| formula | symmetry | case | theory | remark | result |
|---|---|---|---|---|---|
| Ti3Mo2Al | P4/mmm | neutral Al-on-Mo antisite, 24-atom cell | DFT (r2SCAN) | - | average outward relaxation of the first-neighbor shell around the defect 0.036 Å; largest displacement magnitude among host-lattice atoms 0.069 Å |
| TaMnB4 | P6/mmm, No. 191 | neutral antisite B on the Mn sublattice, simulation box of 48 atoms | DFT (r2SCAN) | - | average outward relaxation of the first-neighbor shell around the defect 0.000 Å; largest displacement magnitude among host-lattice atoms 0.154 Å |
| Cr2FeGaN | P4/mmm, No. 123 | neutral antisite Ga on the Cr sublattice, simulation box of 30 atoms | DFT (r2SCAN) | doubtful: the cell may not be fully relaxed | average outward relaxation of the first-neighbor shell around the defect 0.220 Å; largest displacement magnitude among host-lattice atoms 0.339 Å |
| SrAgCrSe3 | P21/m, No. 11 | neutral antisite Se on the Ag sublattice, simulation box of 24 atoms | DFT (r2SCAN) | - | average outward relaxation of the first-neighbor shell around the defect 0.059 Å; largest displacement magnitude among host-lattice atoms 0.643 Å |
| ZrFe5Ga7 | Cm, No. 8 | neutral Fe vacancy (next to 3 Fe and 7 Ga), simulation box of 26 atoms | DFT (r2SCAN) | - | average outward relaxation of the first-neighbor shell around the defect -0.037 Å; largest displacement magnitude among host-lattice atoms 0.166 Å |
| Pt8Te | I4/mmm, No. 139 | neutral Pt vacancy (next to 11 Pt and 1 Te), simulation box of 27 atoms | DFT (r2SCAN) | - | average outward relaxation of the first-neighbor shell around the defect -0.084 Å; largest displacement magnitude among host-lattice atoms 0.396 Å |
| Ba2Au4Ga3Sn | P-4m2, No. 115 | neutral Au vacancy (site 3 of 3), simulation box of 30 atoms | DFT (r2SCAN) | - | average outward relaxation of the first-neighbor shell around the defect 0.010 Å; largest displacement magnitude among host-lattice atoms 0.250 Å |
| inverse trirutile Cr2WO6 | P42/mnm, No. 136 | neutral Cr vacancy, simulation box of 36 atoms | DFT (r2SCAN) | not the ground state | average outward relaxation of the first-neighbor shell around the defect 0.138 Å; largest displacement magnitude among host-lattice atoms 0.261 Å |
| RuCu4Al5 | Cm | neutral Cu-on-Al antisite (next to 3 Al, 7 Cu and 1 Ru), 30-atom cell | DFT (r2SCAN) | - | average outward relaxation of the first-neighbor shell around the defect -0.026 Å; largest displacement magnitude among host-lattice atoms 0.145 Å |
| SrCu3O4 | P4/mmm, No. 123 | neutral Cu vacancy (site 1 of 2), simulation box of 32 atoms | DFT (r2SCAN) | - | average outward relaxation of the first-neighbor shell around the defect 0.207 Å; largest displacement magnitude among host-lattice atoms 0.207 Å |
| Y2Pt2Pd4B | I4/mmm, No. 139 | neutral Pd vacancy, simulation box of 36 atoms | DFT (r2SCAN) | - | average outward relaxation of the first-neighbor shell around the defect -0.069 Å; largest displacement magnitude among host-lattice atoms 0.106 Å |
| Zr2CoNi9 | P4/mmm, No. 123 | neutral Ni vacancy (site 1 of 4), simulation box of 48 atoms | DFT (r2SCAN) | - | average outward relaxation of the first-neighbor shell around the defect -0.040 Å; largest displacement magnitude among host-lattice atoms 0.069 Å |
| Hg3Zn2Se2Te3 | Cm | neutral Zn vacancy (next to 2 Se and 2 Te), 30-atom cell | DFT (r2SCAN) | - | average outward relaxation of the first-neighbor shell around the defect -0.092 Å; largest displacement magnitude among host-lattice atoms 0.306 Å |
| CaLa2In9 | P4/mmm, No. 123 | neutral In vacancy (site 4 of 4), simulation box of 24 atoms | DFT (r2SCAN) | - | average outward relaxation of the first-neighbor shell around the defect -0.025 Å; largest displacement magnitude among host-lattice atoms 0.063 Å |
| Y3Ni8Ga | Cm, No. 8 | neutral antisite Ga on the Y sublattice (next to 1 Ga, 12 Ni and 3 Y), simulation box of 36 atoms | DFT (r2SCAN) | - | average outward relaxation of the first-neighbor shell around the defect -0.025 Å; largest displacement magnitude among host-lattice atoms 0.398 Å |
| Fe3Co2Pt3Ni4 | Pm, No. 6 | neutral Co vacancy (next to 4 Fe, 2 Ni and 6 Pt), simulation box of 24 atoms | DFT-PBEsol | - | average outward relaxation of the first-neighbor shell around the defect -0.009 Å; largest displacement magnitude among host-lattice atoms 0.065 Å |
| V2Mo2Al3 | R-3m, No. 166 | neutral Mo vacancy, simulation box of 28 atoms | DFT (r2SCAN) | doubtful: the result may have an error that comes from the set-up or the analysis | average outward relaxation of the first-neighbor shell around the defect -0.017 Å |
| ordered Cd0.4Zn0.6S0.6Se0.4 | Cm, No. 8 | neutral Cd vacancy (next to 1 S and 3 Se), simulation box of 30 atoms | DFT (r2SCAN) | - | average outward relaxation of the first-neighbor shell around the defect -0.276 Å; largest displacement magnitude among host-lattice atoms 0.320 Å |
| MgPd2Ga | Fm-3m, No. 225 | neutral antisite Ga on the Mg sublattice, simulation box of 32 atoms | DFT (r2SCAN) | - | average outward relaxation of the first-neighbor shell around the defect -0.081 Å; largest displacement magnitude among host-lattice atoms 0.081 Å |
| Nb3Cu | P4/nmm, No. 129 | neutral antisite Cu on the Nb sublattice (next to 1 Cu and 13 Nb), simulation box of 32 atoms | DFT (r2SCAN) | - | average outward relaxation of the first-neighbor shell around the defect -0.006 Å; largest displacement magnitude among host-lattice atoms 0.049 Å |
| Ba2Ag4Zn3Ga | P-4m2, No. 115 | neutral Ag vacancy (site 2 of 3), simulation box of 30 atoms | DFT (r2SCAN) | - | average outward relaxation of the first-neighbor shell around the defect -0.001 Å; largest displacement magnitude among host-lattice atoms 0.174 Å |
| Mo2Ru3Si3Ge2 | P2/m, No. 10 | neutral Mo vacancy, simulation box of 30 atoms | DFT (r2SCAN) | - | average outward relaxation of the first-neighbor shell around the defect 0.003 Å; largest displacement magnitude among host-lattice atoms 0.214 Å |
| Ta13Nb3 | Amm2 | neutral Ta vacancy (site 2 of 7), 32-atom cell | DFT (r2SCAN) | - | average outward relaxation of the first-neighbor shell around the defect -0.154 Å; largest displacement magnitude among host-lattice atoms 0.165 Å |
| Ta2Ru5Al3 | P-1, No. 2 | neutral antisite Al on the Ru sublattice (site 2 of 3), simulation box of 30 atoms | DFT (r2SCAN) | - | average outward relaxation of the first-neighbor shell around the defect 0.053 Å; largest displacement magnitude among host-lattice atoms 0.080 Å |
| HfZr5N6 | P-6m2 | neutral Zr-on-Hf antisite, 48-atom cell | DFT (r2SCAN) | - | average outward relaxation of the first-neighbor shell around the defect 0.021 Å; largest displacement magnitude among host-lattice atoms 0.022 Å |
| Ta5MoN6 | P31m, No. 157 | neutral N vacancy (next to 5 Ta), simulation box of 36 atoms | DFT (r2SCAN) | - | average outward relaxation of the first-neighbor shell around the defect -0.049 Å; largest displacement magnitude among host-lattice atoms 0.179 Å |
| ordered GaP0.25As0.375Sb0.375 | Pm, No. 6 | neutral Ga vacancy (site 4 of 8), simulation box of 32 atoms | DFT (r2SCAN) | - | average outward relaxation of the first-neighbor shell around the defect -0.163 Å; largest displacement magnitude among host-lattice atoms 0.515 Å |
| LaAgCuGe2 | I-4m2, No. 119 | neutral La vacancy, simulation box of 25 atoms | DFT (r2SCAN) | - | average outward relaxation of the first-neighbor shell around the defect -0.010 Å; largest displacement magnitude among host-lattice atoms 0.056 Å |
| Y2IrPd3Ga4 | P-4m2, No. 115 | neutral Pd vacancy (4-fold site), simulation box of 30 atoms | DFT (r2SCAN) | - | average outward relaxation of the first-neighbor shell around the defect -0.349 Å; largest displacement magnitude among host-lattice atoms 0.377 Å |
| ScAg8 | I4/mmm, No. 139 | neutral antisite Sc on the Ag sublattice (next to 11 Ag and 1 Sc), simulation box of 27 atoms | DFT (r2SCAN) | - | average outward relaxation of the first-neighbor shell around the defect 0.010 Å; largest displacement magnitude among host-lattice atoms 0.094 Å |
| In6As5Sb | P-1, No. 2 | neutral In vacancy (next to 6 As), simulation box of 24 atoms | DFT-PBEsol | - | average outward relaxation of the first-neighbor shell around the defect 0.048 Å; largest displacement magnitude among host-lattice atoms 0.199 Å |
| Pd3Se | P1, No. 1 | neutral Pd vacancy (9-fold site), simulation box of 32 atoms | DFT (r2SCAN) | - | average outward relaxation of the first-neighbor shell around the defect 0.022 Å; largest displacement magnitude among host-lattice atoms 0.266 Å |